Simulation summary

W2Mo2S3Te5 (space group Pm); LDA; electron band mass 0.67 mₑ
tetragonal zirconia, P = 2.5 GPa; GGA-PBE; electron band mass 0.80 mₑ
AuBS2 (space group I-42d), in the AgBS2 lattice; GGA-PBE; electron band mass 0.21 mₑ
HgMg4O5 (space group Immm); LDA; electron band mass 0.34 mₑ
MoSeTe (space group P-6m2), ε_biax = +2.25% in the (0001) plane, all other strains zero; LDA (remark: doubtful: the gap is so narrow that the bands may be inverted); electron band mass 0.62 mₑ
Ga3O6Sc (space group R3); GGA-PBE; electron band mass 0.32 mₑ
TiO2(B) (space group C2/m), -2% uniaxial strain along [010]; GGA-PBEsol; electron band mass 1.93 mₑ; vs observed: unstrained TiO2 (anatase, I41/amd): electron mass 1 m_e (single crystal)
AlGa5N6 (space group Cm), biaxially strained by +4.5% in the (100) plane; GGA-PBE; electron band mass 0.14 mₑ
NbVO5 (space group Cm), -1.5% biaxial strain in the (001) plane; GGA-PBEsol; electron band mass 1.43 mₑ
Ge2SSe (space group Pmn21); r²SCAN; electron band mass 0.28 mₑ
α-zinc orthovanadate, biaxially strained by +0.8% in the (100) plane; GGA-PBE (remark: doubtful); electron band mass 3.43 mₑ
Ge7Si6Sn (space group R3); GFN1-xTB (tight binding); electron band mass 0.33 mₑ